Computed values

When ordered BeTe0.5Se0.5 (P-4m2) is calculated with PET-MAD-S 1.6 (machine-learned potential), the mixing enthalpy with respect to F-43m BeTe and F-43m BeSe is 37.21 meV per atom.